Calculated properties

crystal & space group & case & method & remark & result \\
\hline
Zr impurity replacing Hf at the 180° DW on (010) in the polar o-phase (Pca2_1) of Hf$_{0.5}$Zr$_{0.5}$O$_{2}$ & - & tetragonal pattern maintained, polar layers aligned, layer-by-layer cation ordering along c, -1% biaxial strain orthogonal to the polar axis, defect charge q = 0, located at (0, 0, 0) of the non-polar parent cell, one defect per 53 Å² of wall, oxygen staying within its cation tetrahedron as the wall moves & PBEsol on r2SCAN+rVV10 geometries & not checked against measurements & energy barrier for the domain wall to step through the defect in the easier direction 0.053 eV; E$_{a}$ for the wall step through the defect, harder direction 0.083 eV; overall migration barrier of the domain wall past the defect in the easier direction 0.104 eV; overall barrier to wall passage through the defect, higher-barrier direction 0.109 eV; intrinsic domain-wall motion barrier (no defect) for the same wall area 0.080 eV \\
the reaction SiH2Cl2* → SiH2Cl* + Cl* on Si-terminated Mo3Si(110) precovered with 3.7 PF3 per nm² & - & 1.35 nm² cell & harmonic transition-state theory on RPBE//rev-vdW-DF2 & the layer rearranges into a higher form than its reference, and a lower one may exist; an adsorbed state may be short-lived; the reactant is unbound in this method, so this means little & log10 k$_{fwd}$ (s⁻¹) at 200 °C 4.6; log10 k$_{fwd}$ (s⁻¹) at 300 °C 6.0; log10 k$_{fwd}$ (s⁻¹) at 400 °C 7.1 \\
pristine AlN(10-10) & - & C atom (in C4H10Al; bonded to 3 H and C; C-C 1.54 Å) of reacted AlEt3 (split into C4H10Al (on Al and N) and C2H5 (on Al)), adsorption density 1.08 nm⁻² & PBEsol ΔSCF on r2SCAN+rVV10 geometries & its lab check passed, but had no case like this; other products may be lower & binding energy E$_{b}$ of the carbon 1s level with respect to the vacuum level of the surface without adsorbates (calibrated to one measured line) 290.33 eV \\
F-43m BP with [Te_P] = 1.3×10²¹ cm⁻³ (3.12% of P sites) & - & neutral dopants arranged periodically, fixed undoped r2SCAN cell, without spin-orbit interaction & TASK on r2SCAN geometries & not checked against measurements & root-mean-square matrix element for electron scattering by dopants, multiplied by the cell volume, at wavevector transfer 0.69 Å⁻¹ and 0.04 eV from the band edge 9 eV Å³ \\
amorphous InGaO_x (In/Ga = 1/5) & - & O atom (bonded to 1 In and 3 Ga; to 1 In and 2 Ga without the defect; 3.77 Å from the defect) at an O vacancy with two H 4.0 and 5.8 Å away (charge +2; as one H on metal and a hydroxyl; the missing O was bonded to 3 Ga; the metals nearest to the vacant site are Ga at 2.1 Å, Ga at 2.2 Å, Ga at 2.6 Å, Ga at 2.8 Å and Ga at 3.0 Å) & DFT (r2SCAN) & not checked against measurements; a learned potential made the glass; includes a lasting rearrangement of the glass; without the cell's charged background, about 0.2 eV higher per unit of positive charge; with the core hole its sign may differ & O 1s XPS binding energy shift (initial-state approximation) referenced to the mean of all O sites in the defect-free film 0.60 eV; initial-state O 1s core-level binding energy shift relative to the same atom in the defect-free structure 0.99 eV \\
As vacancy near the HfO$_{2}$/Ga-terminated GaAs(001) interface & - & depth 1.8 Å into GaAs from interface 1 (top cation-terminated GaAs(001)/HfO$_{2}$ interface), bonded to 4 Ga & hybrid DFT (HSE06) & one site in one model & net magnetic moment (spin only) in charge state 0 1 Bohr magnetons; shortest distance between Ga atoms on opposite sides of the vacancy, charge state 0 2.72 angstrom; max. Hirshfeld spin per atom (Ga, q = 0) 0.34 Bohr magnetons \\
Ge(111), with one H on each top Ge atom, after replacing 2.4 H per nm² by Br & - & reaction H(surface) + HBr(g) → Br(surface) + H2(g), 1.25 nm² cell & rev-vdW-DF2//r2SCAN+rVV10 & r2SCAN+rVV10 missed its lab check on metals & average ΔE of reaction over the coverage range from zero to the present coverage -0.95 eV; mean energy of reaction for raising the coverage from 0.8 per nm² to this value -0.94 eV \\
WC & P-6m2 & vacancy-assisted Ca migration, substitutional on the W site, paired with V_W & PBEsol on r2SCAN geometries & not checked against measurements; activation energies built on it missed their lab check & migration energy in the (001) plane 4.55 eV; upper bound on the barrier to 3D long-range migration, E$_{m}$ 4.61 eV; energy of the highest solute–vacancy exchange transition state above the lowest-energy solute–vacancy pair 1.06 eV \\
ZrO$_{2}$:(Mg,Ta) in the polar Pca2₁ phase, on 3.12% and 6.25% of cation sites respectively & - & no applied stress, Zr$_{29}$Ta$_{2}$MgO$_{64}$ quasirandom supercell (one configuration), homogeneous reversal via polar-spacer layer interchange & r2SCAN+rVV10 & not checked against measurements & energy difference between the reversed and initial states at fixed dopant positions -1.2 meV per formula unit; switched charge density along c divided by two (P$_{s}$) 53.3 μC/cm² \\
Hf$_{0.5}$Zr$_{0.5}$O$_{2}$:Ca,Ta (3.12 and 6.25 cat%, respectively) in the monoclinic P21/c phase & - & zero pressure, one Zr$_{15}$Hf$_{14}$Ta$_{2}$CaO$_{64}$ SQS & hybrid DFT (HSE06) & not checked against measurements & calculated energy band gap (counting any defect levels) 5.2 eV \\
MoC & P-6m2 & dissolved Li, rich limits set by the pure elements or spontaneous vacancies, ignoring other compounds & PBEsol on r2SCAN geometries & the same calculation in r2SCAN missed its lab check & equilibrium activation energy Q for diffusion via Mo vacancies in the Mo-rich limit, measured from its lowest-energy site 10.07 eV; equilibrium E$_{a}$ for Mo-vacancy-assisted diffusion from the ground-state site, C-rich 9.17 eV \\
amorphous InGaO_x (In/Ga = 2/1) & - & O atom (bonded to 4 In; to 3 In and 1 Ga without the defect; 3.23 Å from the defect) at interstitial H (charge -1; as a hydroxyl; nearest metals In at 2.4 Å, Ga at 2.4 Å, In at 2.6 Å, In at 2.6 Å and In at 3.1 Å) & LAK on r2SCAN geometries & such values missed their lab check; a learned potential made the glass; metals trap two of the electrons, and in HSE06 such forms are almost never as stable as charge +1; includes a lasting rearrangement of the glass; the sign means little, as η is near 1 & ¹⁷O quadrupole coupling constant (C_Q) 2.55 MHz \\